Computed values

| Formula | Case | Theory | Remark | Result |
|---|---|---|---|---|
| yttrium-doped wurtzite Al0.83Sc0.17N (8.33% of cation sites) | σ = 0, Al36Sc8Y4N48 SQS (one configuration), homogeneous P reversal, wurtzite → h-BN-like → inverted wurtzite | LDA | - | ferroelectric polarization P_s along c, half of the total reversal 2P_s 114.7 μC cm⁻² |
| ZnO (wurtzite) | (0001)-oriented film at -2% epitaxial strain, biaxial, uniform switching through the hexagonal layered (h-BN-type) phase | r2SCAN | - | ferroelectric polarization P_s along c, half of the total reversal 2P_s 93.6 μC cm⁻² |
| yttrium-doped wurtzite GaN (16.7% of cation sites) | biaxially strained (0%) (0001) film, single Ga40Y8N48 SQS, coherent polarization reversal through the layered hexagonal phase | LDA | - | ferroelectric polarization P_s along c, half of the total reversal 2P_s 122.8 μC cm⁻² |
| polar orthorhombic (Pca21) Hf0.5Zr0.5O2 | ε = +2% (biaxial), (001) film, Hf16Zr16O64 SQS supercell, uniform P reversal, spacer and polar layers trading places | r2SCAN+rVV10 | not checked against measurements | ferroelectric polarization P_s along c, half of the total reversal 2P_s 46.0 μC cm⁻² |
| wurtzite GaN with Mg on 8.33% of the cation sites and O on 8.33% of the anion sites | σ = 0, Ga44Mg4N44O4 SQS (one configuration), homogeneous P reversal, wurtzite → h-BN-like → inverted wurtzite | PBEsol | - | ferroelectric polarization P_s along c, half of the total reversal 2P_s 127.9 μC cm⁻² |
| scandium-doped wurtzite GaN (25% of cation sites) | biaxially strained (-2%) (0001) film, single Ga36Sc12N48 SQS, coherent polarization reversal through the layered hexagonal phase | r2SCAN+rVV10 | - | ferroelectric polarization P_s along c, half of the total reversal 2P_s 130.9 μC cm⁻²; average anion displacement relative to the cations 1.314 Å; effective charge per anion over the polarisation reversal path -2.92 e |
| O-doped wurtzite Al0.67Sc0.33N with O on 12.5% of anion sites and charge-compensating vacancies on 4.17% of cation sites | σ = 0, Al30Sc16N42O6 SQS (one configuration), homogeneous P reversal, wurtzite → h-BN-like → inverted wurtzite | r2SCAN+rVV10 | - | ferroelectric polarization P_s along c, half of the total reversal 2P_s 100.8 μC cm⁻²; average anion displacement relative to the cations 1.008 Å; effective charge per anion over the polarisation reversal path -2.87 e |
| yttrium-doped wurtzite GaN (8.33% of cation sites) | biaxially strained (+1%) (0001) film, single Ga44Y4N48 SQS, coherent polarization reversal through the layered hexagonal phase | PBEsol | - | ferroelectric polarization P_s along c, half of the total reversal 2P_s 122.8 μC cm⁻² |
| wurtzite Ga0.75Sc0.25N with Y on 4.17% of the cation sites | stress-free, one quasi-random Ga34Sc12Y2N48 cell, uniform polarization reversal through the layered hexagonal structure | PBEsol | - | ferroelectric polarization P_s along c, half of the total reversal 2P_s 117.5 μC cm⁻² |
| boron-doped wurtzite GaN (4.17% of cation sites) | biaxially strained (-1%) (0001) film, single Ga46B2N48 SQS, coherent polarization reversal through the layered hexagonal phase | PBEsol | - | ferroelectric polarization P_s along c, half of the total reversal 2P_s 140.2 μC cm⁻² |
| gallium-doped wurtzite Al0.75Sc0.25N (8.33% of cation sites) | biaxially strained (-1%) (0001) film, single Al32Sc12Ga4N48 SQS, coherent polarization reversal through the layered hexagonal phase | PBEsol | - | ferroelectric polarization P_s along c, half of the total reversal 2P_s 123.2 μC cm⁻² |
| wurtzite Al0.75Sc0.25N in which Mg replaces 12.5% of the cations and 4.17% of the N sites are left vacant for charge compensation | σ = 0, Al30Sc12Mg6N46 SQS (one configuration), homogeneous P reversal, wurtzite → h-BN-like → inverted wurtzite | r2SCAN+rVV10 | - | ferroelectric polarization P_s along c, half of the total reversal 2P_s 99.2 μC cm⁻²; average anion displacement relative to the cations 0.981 Å; effective charge per anion over the polarisation reversal path -3.05 e |
| wurtzite-type AlN with charge-balanced vacancy concentrations of 4.17% on the cation sublattice and 4.17% on the N sublattice | stress-free Al46N46 supercell, coherent polarization reversal via the layered hexagonal structure | PBEsol | - | ferroelectric polarization P_s along c, half of the total reversal 2P_s 114.8 μC cm⁻² |
| wurtzite GaN with Sc on 41.7% of the cation sites | (0001) film at -3% biaxial strain, one quasi-random Ga28Sc20N48 cell, uniform polarization reversal through the layered hexagonal structure | LDA | - | ferroelectric polarization P_s along c, half of the total reversal 2P_s 129.8 μC cm⁻² |
| yttrium-doped wurtzite AlN (50% of cation sites) | σ = 0, Al24Y24N48 SQS (one configuration), homogeneous P reversal, wurtzite → h-BN-like → inverted wurtzite | LDA | - | ferroelectric polarization P_s along c, half of the total reversal 2P_s 82.3 μC cm⁻² |
| yttrium-doped wurtzite GaN (25% of cation sites) | σ = 0, Ga36Y12N48 SQS (one configuration), homogeneous P reversal, wurtzite → h-BN-like → inverted wurtzite | r2SCAN+rVV10 | - | ferroelectric polarization P_s along c, half of the total reversal 2P_s 113.0 μC cm⁻²; average anion displacement relative to the cations 1.197 Å; effective charge per anion over the polarisation reversal path -3.00 e |